DFT-LDA gives a HfTiAuCu(110) slab (P4mm) (4.6 Å thin film) (remark: doubtful: it includes the strain energy of another functional's geometry) a surface energy of 2.2 J/m².
HISS+SOC predicts that a HgBi2(10-10) slab (P-3m1) (15.6 Å thin film) (remark: doubtful: it includes the strain energy of another functional's geometry) has a surface energy of 0.3 J/m².
DFT (PBEsol) gives a MgNi2H3(110) slab (Cmce) (8.0 Å thin film) a surface energy of 1.2 J/m².